optB88-vdW//rev-vdW-DF2 predicts that NiSi₂(s) formation via Ni(CH₂CHCH₂)₂(g) + 2 Si₂H₆(g) → NiSi₂(s) + 2 SiH₃CH₂CHCH₂(g) + 3 H₂(g) (remark: this method missed its lab check, putting depositions too far uphill) has a ΔEel for the reaction of -2.64 eV, a reaction Gibbs energy at 200 °C with all gaseous species at partial pressures of 1 bar of -3.72 eV, a reaction Gibbs energy at 300 °C with all gaseous species at partial pressures of 1 bar of -3.93 eV and a reaction Gibbs energy at 400 °C with all gaseous species at partial pressures of 1 bar of -4.15 eV.
r²SCAN+rVV10//rev-vdW-DF2 gives the reaction Ni(tmeda)Cl2(g) + 2 AlH3(N(CH3)3)(g) → Ni(s) + 2 AlCl(g) + 2 N(CH3)3(g) + 2 C2H2(g) + 2 HCN(g) + 8 H2(g) (tmeda: tetramethylethylenediamine) (remark: this method missed its lab check, putting depositions too far uphill) a ΔEel for the reaction of 13.52 eV, a reaction Gibbs energy at 200 °C with all gaseous species at partial pressures of 1 bar of 2.91 eV, a reaction Gibbs energy at 300 °C with all gaseous species at partial pressures of 1 bar of 1.06 eV and a reaction Gibbs energy at 400 °C with all gaseous species at partial pressures of 1 bar of -0.81 eV.
r²SCAN+rVV10//rev-vdW-DF2 predicts that the reaction Pt(CH3)2(CO)2(g) → Pt(s) + 3/2 C(s) + CO2(g) + 3/2 CH4(g) (remark: this method missed its lab check, putting depositions too far uphill) has a ΔEel for the reaction of -2.94 eV, a reaction Gibbs energy at 200 °C with all gaseous species at partial pressures of 1 bar of -3.48 eV, a reaction Gibbs energy at 300 °C with all gaseous species at partial pressures of 1 bar of -3.59 eV and a reaction Gibbs energy at 400 °C with all gaseous species at partial pressures of 1 bar of -3.69 eV.
optB88-vdW//rev-vdW-DF2 gives the reaction MoBr₄(g) + 3/2 H₂(g) → Mo(s) + 1/2 Br₂(g) + 3 HBr(g) (remark: this method missed its lab check, putting depositions too far uphill) a ΔEel for the reaction of 1.58 eV, a reaction Gibbs energy at 200 °C with all gaseous species at partial pressures of 1 bar of 0.97 eV, a reaction Gibbs energy at 300 °C with all gaseous species at partial pressures of 1 bar of 0.85 eV and a reaction Gibbs energy at 400 °C with all gaseous species at partial pressures of 1 bar of 0.74 eV.
rev-vdW-DF2 gives the reaction of gaseous TiCl₄ with 2 Si₃H₈(g) to give solid TiSi₂, 2 SiCl₂(g), 4 H₂(g) and 2 SiH₄(g) (remark: this method missed its lab check, putting depositions too far uphill) a ΔEel for the reaction of 2.00 eV, a reaction Gibbs energy at 200 °C with all gaseous species at partial pressures of 1 bar of -0.87 eV, a reaction Gibbs energy at 300 °C with all gaseous species at partial pressures of 1 bar of -1.40 eV and a reaction Gibbs energy at 400 °C with all gaseous species at partial pressures of 1 bar of -1.93 eV.
r²SCAN+rVV10//rev-vdW-DF2 predicts that the reaction 11/3 AlH3(N(CH3)3)(g) + 1/2 [NiCl2]2(g) → NiAl3(s) + 2/3 AlCl3(g) + 11/3 N(CH3)3(g) + 11/2 H2(g) (remark: this method missed its lab check, putting depositions too far uphill) has a ΔEel for the reaction of -4.10 eV, a reaction Gibbs energy at 200 °C with all gaseous species at partial pressures of 1 bar of -7.33 eV, a reaction Gibbs energy at 300 °C with all gaseous species at partial pressures of 1 bar of -7.96 eV and a reaction Gibbs energy at 400 °C with all gaseous species at partial pressures of 1 bar of -8.59 eV.
r²SCAN+rVV10//rev-vdW-DF2 gives the reaction Ti(CH3)2Cp2(g) + SiH3CH3(g) → TiSi(s) + 16/7 CpH(g) + H2(g) + 11/7 CH4(g) (remark: this method missed its lab check, putting depositions too far uphill) a ΔEel for the reaction of 0.63 eV, a reaction Gibbs energy at 200 °C with all gaseous species at partial pressures of 1 bar of -1.21 eV, a reaction Gibbs energy at 300 °C with all gaseous species at partial pressures of 1 bar of -1.57 eV and a reaction Gibbs energy at 400 °C with all gaseous species at partial pressures of 1 bar of -1.92 eV.
optB88-vdW//rev-vdW-DF2 gives the tungsten film growth reaction W(C₆H₆)₂(g) + 6 (CH₃)₂NNH₂(g) → W(s) + 6 CH₃NCH₂(g) + 6 HCN(g) + 6 CH₄(g) (remark: this method missed its lab check, putting depositions too far uphill) a ΔEel for the reaction of 1.45 eV, a reaction Gibbs energy at 200 °C with all gaseous species at partial pressures of 1 bar of -8.52 eV, a reaction Gibbs energy at 300 °C with all gaseous species at partial pressures of 1 bar of -10.33 eV and a reaction Gibbs energy at 400 °C with all gaseous species at partial pressures of 1 bar of -12.13 eV.